GaAlBP₃ (#20), applied [010]–[001] shear of +4.5%
functional: DFT (PBE)
mean distance to the nearest neighbour: 2.127 Å
shortest distance from P to its first shell of neighbours: 1.997 Å
longest distance from P to its first shell of neighbours: 2.054 Å

Mo₂RuCu (#99), constrained to the Ti₂RuCu lattice
functional: DFT (PBEsol)
mean distance to the nearest neighbour: 2.615 Å
mean distance from the Mo site to its 14 nearest neighbours: 2.827 Å

SnGeO₄ (#65), +1.5% uniaxial deformation along [100], cell otherwise fixed
functional: DFT (PBE)
mean distance to the nearest neighbour: 1.969 Å
shortest distance from Ge to its first shell of neighbours: 1.941 Å
longest distance from Ge to its first shell of neighbours: 1.962 Å

BaCeNCl₃ (#46), (001) in-plane biaxial strain of +3.6%, no out-of-plane cell relaxation
functional: DFT (PBE)
mean distance to the nearest neighbour: 2.699 Å
shortest distance from N to its first shell of neighbours: 2.099 Å
longest distance from N to its first shell of neighbours: 2.099 Å

WTi₂V₂C₅ (#160), (0001) in-plane biaxial strain of +2.4%, no out-of-plane cell relaxation
functional: DFT (PBE)
mean distance to the nearest neighbour: 2.160 Å
shortest distance from C to its first shell of neighbours: 2.106 Å
longest distance from C to its first shell of neighbours: 2.202 Å

HfTi₂Nb₂N₅ (#166), +2.4% uniaxial deformation along [11-20], cell otherwise fixed
functional: DFT (PBEsol)
mean distance to the nearest neighbour: 2.149 Å
shortest distance from Hf to its first shell of neighbours: 2.205 Å
longest distance from Hf to its first shell of neighbours: 2.228 Å

WSSe, 2D slab, biaxial in-plane strain ε = +0.8%
functional: DFT (PBEsol)
mean distance to the nearest neighbour: 2.449 Å
height between the outermost atoms: 3.224 Å
shortest distance from S to its first shell of neighbours: 2.410 Å
longest distance from S to its first shell of neighbours: 2.410 Å

In₃NAs₂ (#156), constrained to the In₃NP₂ lattice
functional: r2SCAN meta-GGA
mean distance to the nearest neighbour: 2.357 Å
mean distance from the As site to its 4 nearest neighbours: 2.523 Å